Computed values

Q: What does revPBE give for orthorhombic ZnGeN2 (space group Pna21)?
A: The relative energy E<sub>rel</sub> (reference: Ima2 structure) is -403.8 meV per atom.

Task: estimate the Tersoff (force field) result for SiO2 (space group P6222).
Answer: relative energy E<sub>rel</sub> (reference: Ima2 structure) 8.83 meV per atom